GGA-PBEsol gives HfTi2Co4Sn2Sb (Imm2) a volume of 15.8 Å³ per atom.
r2SCAN+rVV10 gives CdI2-type zirconium(IV) telluride a volume of 30.9 Å³ per atom.